DFT results

formula, space group, method, remark, magnetic moment per atom [Bohr magnetons per atom]
Al3 Ga1 Sb4, No. 215, HSEsol, -, 0.0
As2 Cd1, No. 98, r2SCAN+rVV10, -, 0.0
2H-SnS₂, -, r2SCAN+rVV10, -, 0.0
P2 Sr1, No. 14, r2SCAN+rVV10, -, 0.0
Sb1 Sc4 Te4, No. 12, r2SCAN meta-GGA, -, 0.0
Ge1 O6 Sr1 Te1, No. 149, r2SCAN meta-GGA, -, 0.0
Ag1 Hg1 Y2, No. 225, r2SCAN meta-GGA, -, 0.0
Nd1 Pr1 Sb2, No. 166, rev-vdW-DF2, 4f moments left out, 0.0
Ca1 O6 Pr1 Sb1 Sr1, No. 2, r2SCAN meta-GGA, 4f moments left out, 0.0
Ac1 Cs1 Nb2 O7, No. 123, r2SCAN meta-GGA, -, 0.0
W3CrB4, Amm2, r2SCAN meta-GGA, -, 0.2
Gd2 Ni1 P2, No. 194, r2SCAN meta-GGA, the magnetic order is undecided, 2.8